Calculated properties

| Formula | Symmetry | Functional | Result |
|---|---|---|---|
| In₂Ta₄O₁₁ | R3̄c, rhombohedral | r2SCAN | density 8.75 g/cm³; energy above competing phases 49 meV/atom |
| BiSbTe₂Se | R3m, rhombohedral | r2SCAN | density 6.61 g/cm³; energy above competing phases 1 meV/atom; cohesive energy 2.64 eV/atom |
| Ca₄Ti₂Ta₃N₉ | P2/m, monoclinic | PBEsol | energy of formation -1.48 eV per atom |
| Ni₅O₈ | P1̄, triclinic | r2SCAN+U | volume 9.2 Å³ per atom |